Compound  Space group  System  Theory  Remark  Isotropic ¹¹⁹Sn hyperfine coupling a [MHz]  Axial ¹¹⁹Sn hyperfine coupling b (A∥ = a + 2b) [MHz]
rutile SnO2  P42/mnm  Mo on Sn's site, charge +1, spin 1/2, about D2h symmetry, nucleus: Sn with 6 O at 2.05 to 2.10 Å, 3.21 Å from the atom with the most spin, mean of 2 alike  r2SCAN on HSE06 geometries  the isotropic part lacks core polarization  -1235  -14.4